First-principles data

According to PBEsol, Ba3GeS5 (P-43m) has a static k value of 10.2.

At the PBEsol+U level, SrNiF6 (R-3, rhombohedral) (keeping the CaNiF6 lattice) shows a static k value of 6.9.

According to PBEsol, Li3Cl2At (Imm2, orthorhombic) (ε_biax = -1.2% in the (001) plane) has a static k value of 5.7.

At the r2SCAN level, CaMg3Ta2N6 (P1) (on the lattice of CaMg3As2N6) shows a static k value of 8.9.

At the PBEsol level, SrPbWMoO8 (I-4, tetragonal) shows a static k value of 16.5.

According to PBEsol, beta-Ga2Se3 (Cc, monoclinic) (ε_biax = +3% in the (010) plane) (remark: doubtful) has a static k value of 12.5.

According to PBEsol, LiLuC (F-43m, cubic) (remark: doubtful) has a static k value of 18.1.

According to r2SCAN, BeCd2ZnS4 (R3m, rhombohedral) (+2.4% strain along [11-20], no Poisson relaxation) has a static k value of 10.1.